Simulation summary

Within DFT (PBEsol), La2CoZrO6 in P4/mmm (remark: doubtful) is found to have a net magnetic moment μ of 0.03 μ_B/atom.
BiVSe4 in P-6m2 was studied in DFT (LDA) (remark: doubtful: the cell isn't fully relaxed), where its net magnetic moment μ equals 0.00 μ_B/atom.
Within DFT (PBE), VW3S4Se4 in P3m1 is found to have a net magnetic moment μ of 0.06 μ_B/atom.
Within DFT (r2SCAN), Li2Co2Ge2O7 in Ama2 is found to have a net magnetic moment μ of 0.00 μ_B/atom.
NaMnVO4 in Pnma was studied in DFT (r2SCAN), where its net magnetic moment μ equals 0.00 μ_B/atom.
Mn2SnS4 in Cmmm (-1.2% equibiaxial strain in (001)) was studied in DFT (PBEsol), where its net magnetic moment μ equals 0.00 μ_B/atom.
NaFeSn3O8 in Cm was studied in PBE+U, where its net magnetic moment μ equals 0.00 μ_B/atom.
Within DFT (PBEsol), NaMo2O4 in I41/amd is found to have a net magnetic moment μ of 0.00 μ_B/atom.
Within DFT (r2SCAN), nickel orthotellurate in R3 (alternating spin-up and spin-down (10-10) planes) is found to have a net magnetic moment μ of 0.00 μ_B/atom.
VAsI in P-6m2 was studied in optB88-vdW, where its net magnetic moment μ equals 0.67 μ_B/atom.
BaSrMnWO6 in F-43m (at p = 4 GPa) was studied in DFT (PBEsol) (remark: doubtful: the k-mesh, or the interpolation on it, may be too coarse), where its net magnetic moment μ equals 0.29 μ_B/atom.
Within DFT (PBE), Fe2CoNi in P4/mmm (+1% biaxial strain in the (001) plane, other dimensions held) is found to have a net magnetic moment μ of 2.04 μ_B/atom.